DFT results

La-Ni-Sn compound LaNiSn$_{3}$ [I4mm] by DFT (r2SCAN) -> net magnetization 0.00 μB per atom
cesium manganese oxide CsMnO$_{3}$ [Pbcm] by DFT (r2SCAN) -> net magnetization 0.00 μB per atom
Ca-Pt-Cd compound Ca$_{5}$Pt$_{2}$Cd [I4/mcm] by DFT (r2SCAN) -> net magnetization 0.00 μB per atom
Li2AuAs [P63/mmc] by DFT (r2SCAN) -> net magnetization 0.00 μB per atom
cesium silver fluoride Cs$_{2}$Ag$_{2}$F$_{9}$ [I4/m] by DFT (r2SCAN) -> net magnetization 0.08 μB per atom
HeK$_{2}$SiF$_{6}$ [Fm$\bar{3}$m] by r²SCAN+rVV10 -> net magnetization 0.00 μB per atom
Rb2NiAs2 [Cmcm] by DFT (PBE) -> net magnetization 0.00 μB per atom
TlTaO3 [R-3] by DFT (PBE) -> net magnetization 0.00 μB per atom
sodium cobalt phosphide NaCoP [P4/nmm] by DFT (r2SCAN) -> net magnetization 0.19 μB per atom
alpha-cesium antimony chloride [P$\bar{3}$m1] by r²SCAN+rVV10 -> net magnetization 0.00 μB per atom
NaSbTeSe [R3m] by HSE06+D3 -> net magnetization 0.00 μB per atom
ReP2O7 [R-3] by DFT (r2SCAN) -> net magnetization 0.00 μB per atom
rubidium iron oxide Rb$_{6}$Fe$_{2}$O$_{5}$ [Cm] by DFT (r2SCAN) -> net magnetization 0.00 μB per atom
TlFeCrF6 [Imma] by r²SCAN+U (remark: the magnetic order is undecided) -> net magnetization 0.00 μB per atom
Ca$_{2}$SiB$_{7}$ [Pmc2$_{1}$] by DFT (r2SCAN) -> net magnetization 0.00 μB per atom
KZn4TlSb4 [I4] by DFT (r2SCAN) -> net magnetization 0.00 μB per atom
NaSbO$_{2}$(OH)$_{2}$ [Fdd2] by r²SCAN+rVV10 -> net magnetization 0.00 μB per atom
Ba2NdBiO6 [Fm-3m] by DFT (PBE) (remark: 4f moments left out) -> net magnetization 0.00 μB per atom
GdNiCu2 [R-3m] by DFT (PBE) -> net magnetization 0.00 μB per atom
potassium rhodium oxide K$_{2}$RhO$_{2}$ [Immm] by hybrid DFT (HSE06) -> net magnetization 0.20 μB per atom
MgH$_{2}$F$_{4}$ [P2$_{1}$/c] by rev-vdW-DF2 -> net magnetization 0.00 μB per atom
silver cobalt chloride Ag$_{3}$CoCl$_{8}$ [R$\bar{3}$] by r²SCAN+U -> net magnetization 0.50 μB per atom
PdS2 [C2/m] by r²SCAN+rVV10 -> net magnetization 0.00 μB per atom
NdGdO3 [Cmc21] by DFT (r2SCAN) (remark: 4f moments left out) -> net magnetization 0.00 μB per atom